DFT results

Calculations on Cr-site Sn in CuAlCr$_4$S$_8$ (space group I$\bar{4}$m2) (1 of 8 replaced) with r²SCAN+rVV10 (remark: doubtful: it includes the strain energy of another functional's geometry) yield a substitution energy of 2.2 eV.
Calculations on the HfTiSi$_4$ (001) surface (space group C2/m) (12.8 Å thick film) with DFT-LDA (remark: doubtful: it includes the strain energy of another functional's geometry) yield a surface energy of 1.9 J m⁻².
Calculations on HgPb$_2$Sn (space group Cm) with GGA-PBEsol (remark: doubtful: the cell and its end members may not have kept one structure) yield a mixing enthalpy with respect to C2/m Pb$_3$Sn and C2/m Hg$_3$Sn of -0.143 meV per atom.
Calculations on a neutral As-on-In antisite defect in InAlPAs (space group R3m) (28-atom supercell) with HSE06@PBE yield a calculated largest gap near E$_F$ of 0.983 eV and a calculated energy separation between the highest filled and lowest empty states of 0.983 eV.
With GGA-PBE, we obtain for Te-site As in antifluorite Li$_2$Te (12.5% As doping) (remark: doubtful: the moment doesn't fit the electron count, so bands are partly filled on this k-mesh) a total spin magnetic moment of the cell of 0.776 Bohr magnetons and a largest on-site spin moment of 0.347 Bohr magnetons.
With GGA-PBEsol, we obtain for the Sc$_3$In$_2$AlN$_6$ (100) surface (space group C2/m) (4.8 Å thick film) a work function Φ of 3.7 eV.
Calculations on the (001) surface of rock-salt InN (space group Fm-3m) (14.1 Å film) with PBE+SOC yield a work function Φ of 4.2 eV.
With GGA-PBE, we obtain for a (111) thin film of Nb (~8 Å thick, outermost Nb replaced by Ta) a work function Φ of 3.8 eV.
With GGA-PBE, we obtain for Li$_4$Zn$_3$CdAs$_4$ (space group P$\bar{4}$3m) an isotropic aggregate V$_P$ of 4.639 km/s, a transverse sound velocity v$_t$ of the polycrystalline aggregate of 2.789 km/s and a θ$_D$ from the mean sound velocity of 346.8 K.
Calculations on a neutral In-on-Ga antisite defect in In$_2$AlGaN$_4$ (space group Pm) (32-atom supercell) with DFT-LDA yield a calculated largest gap near E$_F$ of 0.990 eV and a calculated energy separation between the highest filled and lowest empty states of 0.990 eV.
With GGA-PBEsol, we obtain for the TiRh (11$\bar{2}$0) surface (space group P$\bar{6}$m2) (7.1 Å thick film) an average nearest-neighbour interatomic distance of 2.579 Å, a slab thickness d between the centres of the outermost atoms of 5.626 Å and a shortest interatomic distance of 2.543 Å.
With PBE+D4, we obtain for InGa3C6N12 (space group R3) an effective mass of electrons of 0.94 mₑ.
With HSE06 hybrid DFT, we obtain for a neutral As-on-In antisite defect in InAl$_2$P$_2$As (space group Imm2) (30-atom supercell) a calculated largest gap near E$_F$ of 0.880 eV and a calculated energy separation between the highest filled and lowest empty states of 0.880 eV.
With r2SCAN meta-GGA, we obtain for a 2D sheet of HfSn$_3$Se$_2$S$_6$ (remark: doubtful: it includes the strain energy of another functional's geometry) a ΔE$_{mix}$ vs. isostructural 2D HfSn$_3$Se$_8$ and 2D HfSn$_3$S$_8$ of 7.645 meV per atom.
With GGA-PBE, we obtain for the AgAs$_2$ (001) surface (space group Pnnm) (4.5 Å thick film) an average nearest-neighbour interatomic distance of 2.505 Å, a slab thickness d between the centres of the outermost atoms of 2.801 Å and a shortest interatomic distance of 2.446 Å.
With SevenNet-0 (machine-learned potential), we obtain for the Hf$_2$Zr$_4$C$_3$N$_3$ (100) surface (space group C2/m) (14.7 Å thick film) a surface energy of 2.6 J m⁻².
With SCAN, we obtain for a (001) film of Co2GaAs (about 9 Å thick (on the ordered crystal's own axes)) (remark: doubtful) a work function Φ of 4.6 eV.
With r2SCAN meta-GGA, we obtain for Te$_2$GeO$_6$ (space group P2$_1$/c) (remark: doubtful: it includes the strain energy of another functional's geometry) a ΔH$_f$ of -1.3 eV atom⁻¹.
Calculations on GaAlN$_2$ (space group P3m1) with GGA-PBE yield a unit cell dimension a of 3.164 Å and a c lattice constant of 15.51 Å.
With HSE06@PBE, we obtain for the Al$_5$PAs$_4$ (100) surface (space group Imm2) (6.0 Å thick film) an ionization potential of 5.8 eV.
With rigid-ion Morse (force field), we obtain for Sr$_3$Zr$_2$SnO$_9$ (space group Cmmm) a bulk elastic modulus of 172 GPa.
Calculations on the (001) facet of galena (PbS) (8.9 Å thick film) with GGA-PBE yield an E$_{vac}$ − E$_{CBM}$ of 3.4 eV. When PbS (Fm-3m) is measured, the electron affinity is 4.6 eV (300 K).
Calculations on Na$_3$AgIn$_2$ (space group Fd$\bar{3}$m) with r2SCAN meta-GGA (remark: doubtful: the average over energy may be far from the value at the Fermi level itself, and can even change the other way) yield a density of states N(E) averaged over approximately E$_F$ ± 0.4 eV of 0.329 states/eV per atom.
With GGA-PBE, we obtain for Cd2AsBr (space group P3m1, No. 156) a unit cell dimension a of 4.531 Å, a c lattice constant of 7.445 Å, a calculated density of 4.763 g/cm3, an average nearest-neighbour interatomic distance of 2.673 Å and a shortest interatomic distance of 2.566 Å.
With r2SCAN meta-GGA, we obtain for a neutral Al-on-Ga antisite defect in GaAl$_3$As$_4$ (space group Amm2) (64-atom supercell) a calculated largest gap near E$_F$ of 1.627 eV and a calculated energy separation between the highest filled and lowest empty states of 1.627 eV. As measured, undoped Ga0.25Al0.75As (alloy, F-43m) has a band gap of 2.0 eV (300 K, indirect, Schottky barrier photoresponse).
Calculations on the LiNiOS (11$\bar{2}$0) surface (space group R3m) (9.1 Å thick film) with GGA-PBEsol yield a work function Φ of 4.5 eV.
With vdW-DF-cx, we obtain for the (11-20) surface of HfWN2 (space group P-6m2) (7.3 Å film) a density of states N(E) averaged over approximately E$_F$ ± 0.2 eV of 0.555 states/eV per atom.
Calculations on a 2D sheet of Sb$_2$Se$_2$Te (space group R3m) (thickness 1 layer) with DFT-LDA (remark: doubtful) yield an E$_{vac}$ − E$_{CBM}$ of 4.5 eV.
With GGA-PBE, we obtain for cubic perovskite BaZrO$_3$ a calculated electronic band gap of 3.3 eV. Measurements on it find a band gap of 5.3 eV (cubic perovskite).
With rev-vdW-DF2, we obtain for a 2D sheet of Sb$_2$S$_3$ (space group R$\bar{3}$m) (N = 3 layers) an effective mass of electrons of 0.15 mₑ.
With HSE06@PBE, we obtain for the K$_4$HfCS$_6$ (010) surface (space group Imm2) (17.0 Å thick film) an E$_{vac}$ − E$_{CBM}$ of 2.5 eV.
Calculations on the (111) surface of Sr2FeH6 (space group Fm-3m) (8.6 Å film) with GGA-PBEsol (remark: doubtful) yield a surface energy of 0.5 J m⁻².